Simulation summary

Calculations on NiPd2ZnAl2 [Pmc21] with r2SCAN yield a middle principal plasma frequency normalised by the highest of 0.91, an α_sol (flat surface) of 32 %, a visible light transmittance of a film 10 nm thick of 48 %, a plasmonic FOM (−Re ε/Im ε) at 800 nm of 2.09, a reflectance (800 nm) of 82 % and a difference in reflectivity between polarization directions at a wavelength of 800 nm of 7 points.